crystal  case  theory  remark  result
β-Si3N4(0001) with 6.0 NH2 and 6.0 NH per nm²  band of the rock of NH2 bonded to Si (mixed with the Si-N stretch of NH2 bonded to Si; the higher in wavenumber of 2 such; 4 modes per cell) at the reacting site after the step N-MoF5* + NH3 → N-MoF4(NH2)* + HF (earlier: MoF6 binds at N-H and loses F as HF; one surface proton had also moved), 1.5 nm² cell  r2SCAN+rVV10  such values missed their lab check in r2SCAN+rVV10; the product may have lower forms; less sure, as it couples to atoms that were held  intensity-weighted band centre (harmonic) 892 cm-1; harmonic band position after H → D exchange 720 cm-1
In at an Ti site in a-Ru50Ti50  averaged over sites  r2SCAN  this method missed its lab check; a learned potential made the glass; only 1 site gave a value; sites were chosen for an easy hop of the host's atom  vacancy-mechanism activation energy referenced to Ti self-diffusion, ΔEm − Eb with Eb positive for attraction 0.10 eV